Na2NiO2 (space group I4/mmm) by DFT-PBE (remark: not the ground state; doubtful: it includes the strain energy of another functional's geometry) -> enthalpy of formation -1.16 eV/atom
ordered Ba0.5Sr0.5TiO3 (space group P4mm) by DFT-PBE -> enthalpy of formation -3.13 eV/atom
NbMo (space group R-3m) by DFT-PBE (remark: doubtful: it includes the strain energy of another functional's geometry) -> enthalpy of formation 0.27 eV/atom
LiRu6P4 (space group P-6m2) by SevenNet-0 (machine-learned potential) (remark: doubtful: it relaxed to a cell whose proportions differ from the given one's by over 8%) -> enthalpy of formation -0.59 eV/atom
In2SeS (space group Cm), Cm order with 50% unlike pairs by PET-OMat-S (machine-learned potential) (remark: doubtful: it includes the strain energy of another functional's geometry) -> enthalpy of formation -0.52 eV/atom
ordered Ca0.5Sr0.5HfO3 (space group P4/mmm) by DFT-PBE -> enthalpy of formation -3.29 eV/atom
Sr3Zr2PbO9 (space group P4/mmm) by DFT (r2SCAN) -> enthalpy of formation -3.01 eV/atom
Ca3ZrCAs2 (space group P-6m2) by MACE-MPA-0 (machine-learned potential) -> enthalpy of formation -0.50 eV/atom
ordered Ca0.5Sr0.5ZrO3 (space group Cmmm) by DFT-PBE -> enthalpy of formation -3.27 eV/atom
ordered Al0.75Ga0.25N (space group Pm-3m) by MACE-MPA-0 (machine-learned potential) -> enthalpy of formation -0.92 eV/atom
In2GaAs3 (space group I-4m2) by DFT (r2SCAN) (remark: doubtful: it includes the strain energy of another functional's geometry) -> enthalpy of formation -0.39 eV/atom
PbCdSeTe (space group R3m) by PET-MAD-S 1.6 (machine-learned potential) -> enthalpy of formation -0.56 eV/atom
NaSrIn3P4 (space group P-43m) by DFT (r2SCAN) -> enthalpy of formation -0.43 eV/atom
HfZr2Se6 (space group I4/mmm) by DFT-PBEsol -> enthalpy of formation -1.02 eV/atom
HfVNb2Si8 (space group Imm2) by DFT-PBEsol -> enthalpy of formation -0.48 eV/atom
Al4AsN3 (space group Cm) by DFT (r2SCAN) -> enthalpy of formation -1.02 eV/atom
MnFePt2Ni4 (space group Pmmm) by PET-OMat-S (machine-learned potential) -> enthalpy of formation -0.21 eV/atom
Na2NbNO6 (space group R32) by revPBE -> enthalpy of formation -1.30 eV/atom
ordered ScGa0.5Al0.5O3 (space group P-6m2) by DFT (r2SCAN) (remark: doubtful: it includes the strain energy of another functional's geometry) -> enthalpy of formation -3.30 eV/atom
ZrTe (space group F-43m) by DFT-PBEsol -> enthalpy of formation -0.04 eV/atom
CdGaSe2Br (space group P2/m) by PET-OMat-S (machine-learned potential) -> enthalpy of formation -0.45 eV/atom
TaW (space group Cmmm) by PET-OMat-S (machine-learned potential) -> enthalpy of formation -0.06 eV/atom
ScNbGa4 (space group F222) by PET-OMAD-S (machine-learned potential) -> enthalpy of formation -0.31 eV/atom
Ga5AlN6 (space group Cm) by PET-OMat-S (machine-learned potential) -> enthalpy of formation -0.67 eV/atom